Computed values

Formula	Case	Functional	Remark	Total energy difference with respect to the wurtzite-phase film [meV per formula unit]
layered hexagonal (held flat) Al0.75Sc0.25N with Si on 6.25% of the cation sites and compensating vacancies on 2.08% of the cation sites	clamped to the wurtzite phase's (0001) plane at -2% biaxial strain, one quasi-random Al32Sc12Si3N48 cell	HSE06 on r2SCAN+rVV10 geometries	not checked against measurements	416.5
layered hexagonal (held flat) AlN with Zn on 8.33% of the cation sites and Zr on 8.33% of the cation sites	clamped to the wurtzite phase's (0001) plane at 0% biaxial strain, one quasi-random Al40Zn4Zr4N48 cell	GGA-PBEsol	not checked against measurements	320.8
layered hexagonal (held flat) AlN with Mg on 8.33% of the cation sites and Zr on 8.33% of the cation sites	clamped to the wurtzite phase's (0001) plane at +1% biaxial strain, one quasi-random Al40Mg4Zr4N48 cell	HSE06 on r2SCAN+rVV10 geometries	not checked against measurements	251.7
h-BN-like Al0.67Sc0.33N with 16.7% Y substitution on the cation sublattice, layers constrained to be planar	clamped to the wurtzite phase's (0001) plane at -2% biaxial strain, one quasi-random Al24Sc16Y8N48 cell	r²SCAN	not checked against measurements	294.7